formula, system, theory, remark, result
intermediate in the aqueous cleavage of the Zr-O bond of Zr(OH)3-OZr(OH)3 (a cluster model of ZrO2) by HF with H3O⁺, "3 further explicit waters, etchant at 1 mol/L, its parts already together, a path on which the metal first binds the new group; at this point: with the bond whole and a new group other than water on the metal", B3LYP-D4/C-PCM, -, Zr–O distance to the leaving group 2.168 Å; internuclear separation R(Zr–F) of the new bond 1.990 Å; angle of the new bond relative to the bond to the leaving group 89 °
gaseous MoBr, name: molybdenum monobromide, r2SCAN-D4//ωB97X-D3(BJ), "not checked against measurements; includes a large, rough spin-orbit shift", ionization energy without geometry relaxation 8.26 eV; adiabatic ionisation energy 8.23 eV
wet-etch step in which HF2⁻(aq) breaks the Si-Si bond of SiH2(OH)-Si(GeH3)3 (cluster model of SiGe), "3 further explicit waters, etchant at 1 mol/L, associative path", ωB97M-V/SMD//B3LYP-D4, this method missed its lab check, electronic energy of the product complex relative to the isolated reactants -162.1 kJ mol⁻¹
polar orthorhombic (Pca21) HfO2 with Mg on 3.12% of the cation sites and compensating vacancies on 1.56% of the O sites, "clamped to the polar phase's (001) plane at +1% biaxial strain, in its own lowest orientation, one quasi-random Hf31MgO63 cell", GGA-PBEsol, not checked against measurements, total energy relative to the ferroelectric orthorhombic (Pca2_1) film -5.5 meV per formula unit
"amorphous SiO2 after drying, with 1.4 free OH/nm² and exposed, strained Si centers", "Si atom (bonded to 3 C and N) of intact adsorbed trimethyl(pyrrolidino)silane, coverage 0.69 per nm²", r2SCAN ΔSCF on r2SCAN+rVV10 geometries, "its lab check passed, but had no case like this; one small patch, and a learned potential made the glass; the surface is metastable, as it has a lower form", Si 2p3/2 XPS binding energy referred to the vacuum level of the surface before adsorption and calibrated to a single measured peak 107.23 eV; Si 2p3/2 binding energy shift relative to the substrate peak -1.58 eV; initial-state contribution to the substrate-referenced silicon 2p3/2 binding-energy shift -1.09 eV; relaxation contribution to the Si 2p3/2 chemical shift with respect to the substrate peak -0.49 eV
H-terminated Si0.5Ge0.5(100)-(2×1) (one H per dimer atom), "surface Si atom (bonded to H and 2 Ge, and to Cl of the adsorbate; 0.8 Å above the adsorbate-free surface's top heavy atom) beside reacted ClF3 (split into Cl (on Si) and 3 × F (on Si)), coverage 0.82 per nm²", PBEsol ΔSCF on r2SCAN+rVV10 geometries, one random arrangement of the alloy; other products may be lower, Si 2p3/2 XPS binding energy referred to the vacuum level of the surface before adsorption and calibrated to a single measured peak 105.00 eV; Si 2p3/2 binding energy shift relative to the substrate peak 0.92 eV
Cu interstitial in a-HfSiO4, "charge +1, mean over cells", r²SCAN, a learned potential made the glass, atoms-in-molecules charge of Cu in the pre-migration state 0.74 e; N↑ − N↓ in the initial state of migration 0 μ_B; nearest-neighbor distance of Cu in the initial state of migration 1.89 Å; elastic strain energy of the glass network at the start of migration 0.58 eV
reaction Mo(N(CH3)2)* + H* → Mo* + HN(CH3)2* on Si-terminated Mo3Si(110), -, harmonic transition-state theory on rev-vdW-DF2, "this method missed its lab check on barriers; the saddle is only one stage's, and another may be higher; DFT didn't follow the whole path", "log10 of the forward rate constant in site⁻¹ s⁻¹ at 200 °C and unit coverages -1.0; log10 of the forward rate constant in site⁻¹ s⁻¹ at 300 °C and unit coverages 1.6; log10 of the forward rate constant in site⁻¹ s⁻¹ at 400 °C and unit coverages 3.5; log10(k_rev/s⁻¹) at 300 °C, per site at unit coverages 4.7"